Computed values

HSE06 predicts that an adatom of H on free-standing monolayer InSe (remark: the same atoms are lower as another defect; such sites, shapes and spins missed their lab check) has a z(H) − z(outer atomic plane), charge state q = 0 of 1.23 Å, a H Bader charge, charge state 0 of -0.06 e, a net magnetic moment from spin at q = -1 of 0.0 μB, a nearest-neighbor H–In distance in charge state -1 of 1.73 Å, a z(H) − z(outer atomic plane), charge state q = -1 of 2.42 Å and a H Bader charge, charge state -1 of -0.34 e. HSE06 predicts that an adatom of H on free-standing monolayer WS2 (2H) under 2% biaxial tension (remark: such sites, shapes and spins missed their lab check) has a z(H) − z(outer atomic plane), charge state q = 0 of 1.10 Å, a H Bader charge, charge state 0 of 0.02 e, a net magnetic moment from spin at q = -1 of 0.0 μB, a nearest-neighbor H–S distance in charge state -1 of 1.41 Å, a z(H) − z(outer atomic plane), charge state q = -1 of 1.11 Å and a H Bader charge, charge state -1 of -0.06 e.